Task: estimate the r2SCAN result for Mg3In2B2 (#166).
Answer: total magnetic moment per atom 0.00 μ_B/atom

Q: What does r2SCAN give for Ni7BeGe4 (#6)?
A: The calculated density is 8.59 g/cm³, the cohesive energy per atom is 4.52 eV per atom and the DOS at EF is 0.445 per eV per atom.

Q: What does r2SCAN+U give for WO2 (Fm-3m) (temperature: 300)?
A: The four-phonon scattering fraction for heat-carrying modes at 300 K from the Boltzmann transport equation with r2SCAN+U is 1.6 % and the thermal-conductivity-weighted median phonon mean free path Λ50 at 300 K (Boltzmann transport, r2SCAN with Hubbard U) is 69.8 nm.

Task: estimate the r2SCAN result for W2OsN (0001) (#187).
Answer: electron work function 5.76 eV

Q: What does r2SCAN+U give for Sr9Ni7O21 (#167)?
A: The volume is 12.5 Å3/atom.

Q: What does AMSET without the carriers' screening of phonons (r2SCAN's bands fitted to HSE06's, with spin-orbit coupling) give for AgScSe2 (#160) (temperature: 300, bands: hse06, carriers: holes, doping: 19)?
A: The hole mobility at 300 K (AMSET) is 81 cm² V⁻¹ s⁻¹, the hole drift mobility along the second-best axis at T = 300 K from AMSET is 103 cm² V⁻¹ s⁻¹, the relative contribution of polar optical phonons to hole scattering in the pure crystal at 300 K is 94 %, the hole POP scattering rate at 300 K (undoped crystal) is 53.2 per ps, the AMSET-calculated mobility at 300 K for a hole concentration of 10¹⁹ cm⁻³ is 53 cm² V⁻¹ s⁻¹ and the AMSET electrical conductivity at 300 K for a hole concentration of 10¹⁹ cm⁻³ is 85 S/cm.

Q: What does r2SCAN+D4 give for Lu2Hg9Ge4F24 (#2)?
A: The calculated density is 7.78 g/cm³, the decomposition energy ΔEd (compound minus competing phases) is 30 meV per atom and the DOS at EF is 0.05 per eV per atom.

Q: What does r2SCAN+rVV10 give for LaMg2Sb2 (#164)?
A: The E_form is -0.85 eV per atom.

Q: What does r2SCAN+rVV10, from the optical spectrum give for Mg2PdAgGeSb (R3m)?
A: The Drude plasma frequency is 6.16 eV.

Q: What does r2SCAN give for NaMgScWN4 (#7)?
A: The total magnetic moment per atom is 0.00 μ_B/atom.

Q: What does PBEsol, with HSE06's band energies give for MgBe4Te4S (#156) (carriers: holes)?
A: The ρ_acoustic/ρ_total for holes, to the nearest 5% is 5 % and the hole DOS effective mass from the HSE06 band structure is 0.59 m_0.

Q: What does r2SCAN+rVV10 give for CsLiYTe3 (110) (#63)?
A: The surface energy is 0.26 J m⁻².

Task: estimate the r2SCAN result for Ta6InSb (#200).
Answer: volume 18.5 Å3/atom

Task: estimate the r2SCAN+rVV10 result for NaSc2S3 (0001) (#164).
Answer: electron work function 1.84 eV

Task: estimate the r2SCAN result for Sr6GeN2Se (120) (#31).
Answer: surface energy 0.75 J m⁻²

Task: estimate the HSE06 result for Cs4AgCdSnSb (#8).
Answer: calculated bandgap 0.87 eV